Simulation summary

According to r²SCAN, an O atom (bonded to 1 In, 2 Ga and 1 Zn; 2.99 Å from the defect) at an O vacancy holding one H (charge -1; as H on metal; the missing O was bonded to 3 In; nearest metals In at 1.9 Å, In at 1.9 Å, In at 2.0 Å, Zn at 2.9 Å and Ga at 3.5 Å) in amorphous InGaZnO4 (cooled at 3 K/ps) (remark: not checked against measurements; a learned potential made the glass; metals trap two of the electrons, and in HSE06 such forms are almost never as stable as charge +1; includes a lasting rearrangement of the glass; without the cell's charged background, about 0.2 eV higher per unit of positive charge; with the core hole its sign may differ) has an initial-state contribution to the O 1s binding energy shift from the average over O atoms in the defect-free film of 0.09 eV and an O 1s BE shift (initial state only, same atom, defective minus pristine) of -0.01 eV.